Simulation summary

[r2SCAN+U] CuFeCm2O6 in P21/c: net magnetisation = 3 μB per formula unit, magnetization = 0.30 T
[r2SCAN+rVV10] K3CmBr6 in P21/c: net magnetisation = 7 μB per formula unit, magnetization = 0.23 T
[r2SCAN] RaPtCm2O5 in P4/mbm: net magnetisation = 0.00 μB per formula unit
[r2SCAN+U] TlBa2Cu2CmO7 in Pmm2: net magnetisation = 0.00 μB per formula unit
[r2SCAN] LiCm2OsO6 in P21/c: net magnetisation = 11 μB per formula unit, magnetization = 1.07 T
[r2SCAN] CmZrO4 in R-3m: net magnetisation = 0.00 μB per formula unit
[r2SCAN+U] CrCmO3 in Pnma: net magnetisation = 0.00 μB per formula unit
[r2SCAN] RbK2CmV2O8 in P-3m1: net magnetisation = 0.00 μB per formula unit
[r2SCAN] Na3Cm2(BO3)3 in Amm2: net magnetisation = 0.00 μB per formula unit
[r2SCAN] YScCmSbO7 in Imma: net magnetisation = 0.00 μB per formula unit
[r2SCAN+rVV10] CmSbBr6 in C2: net magnetisation = 7 μB per formula unit, magnetization = 0.29 T
[r2SCAN+rVV10] Cm2Cu2I in P-6m2: net magnetisation = 0.00 μB per formula unit
[r2SCAN] YbAl3CmO7 in Cmm2: net magnetisation = 0.00 μB per formula unit
[r2SCAN] Th3CmO8 in R-3m: net magnetisation = 6 μB per formula unit, magnetization = 0.41 T, spin polarization of the density of states at the Fermi level = 100 %
[r2SCAN] Ba2CmO4 in Pbam: net magnetisation = 0.00 μB per formula unit
[r2SCAN] Cu6MnCm4S10 in P-1: net magnetisation = 0.00 μB per formula unit